Simulation summary

monoclinic BaCa8Sr4 (space group C2/m) / HSE12 / calculated bandgap energy: 0.0 eV
Cr2Rh5, (001) film, about 10 Å thick ({11-23} on the underlying hexagonal axes) / rev-vdW-DF2 / work function φ: 4.7 eV
tetragonal Ag9Ga2Sn16 (space group I4mm), middle pair / AM05 / density of states within about 0.4 eV of the Fermi energy: 0.394 states/eV per atom
orthorhombic AsCdPSn (space group I212121) / rev-vdW-DF2 / calculated bandgap energy: 0.0 eV
hexagonal Ba2Ga5SnSr3 (space group P-6m2), neutral Ga-site vacancy (3-fold site), 33-atom cell, from the pure elements / HSE06 hybrid DFT (remark: doubtful: it includes the strain energy of another functional's geometry) / energy of formation: 1.3 eV
hexagonal Br2F12Pb7 (space group P-6), Bi-on-Pb substitution (4-fold site), 1 in 14 / optB88-vdW (remark: doubtful: it includes the strain energy of another functional's geometry) / energy of substitution: 2.2 eV
orthorhombic ordered Sn0.75Ge0.25O2 (space group C222), neutral O-site vacancy (site 2 of 3), 36-atom cell / r2SCAN meta-GGA / avg. 1NN radial relaxation around the defect (+ outward, − inward): 0.024 Å / displacement d_max of the most displaced host atom: 0.291 Å
triclinic Pd4SSe2Te5 (space group P1) / HISS / calculated bandgap energy: 0.0 eV
monoclinic Al2Ga3N2P3 (space group Cm), (010) surface, 3.6 Å film / DFT (PBEsol) / E_vac − E_CBM: 3.6 eV
tetragonal Cu2NiPt (space group I4/mmm), Fe-on-Ni substitution, 1 in 8 / DFT (PBEsol) / density of states within about 0.4 eV of the Fermi energy: 1.178 states/eV per atom / spin polarisation near the Fermi level: -12.48 % / net spin magnetization integrated over the cell: 4.763 Bohr magnetons / maximum local spin moment: 3.059 Bohr magnetons
tetragonal AlCu2Ni (space group I-4m2), (100) surface, 9.1 Å film / HSE06 hybrid DFT (remark: doubtful: it includes the strain energy of another functional's geometry) / surface energy per unit area: 1.7 J/m²
rhombohedral Ba8O22V7 (space group R-3m) / DFT (PBEsol) / spin polarisation near the Fermi level: 37.38 % / maximum local spin moment: 1.383 Bohr magnetons
A15 Cr3Rh, Ni-on-Rh substitution, 1 in 8 / r2SCAN meta-GGA / a: 4.579 Å / mean dopant-site bond length (CN = 12): 2.487 Å / volumetric strain based on volume per atom: -0.971 %
cubic CaO6Ra2W (space group Fm-3m) / DFT (PBEsol) / VRH Poisson's ratio: 0.264 / longitudinal wave speed cL in a polycrystal: 5.002 km s⁻¹ / S-wave velocity of the polycrystalline material: 2.834 km s⁻¹ / Debye characteristic temperature from elastic data: 379.4 K
CoFe, (110) film, about 8 Å thick / r2SCAN meta-GGA / net magnetic moment μ: 2.3 μB per atom
trigonal AgBi8Cu3Pt4 (space group P-3m1) / DFT (PBEsol) / density of states within about 0.4 eV of the Fermi energy: 0.405 states/eV per atom / formation energy referenced to the P-3m1 phases of PtAgBi2 and PtCuBi2: 10.57 meV atom⁻¹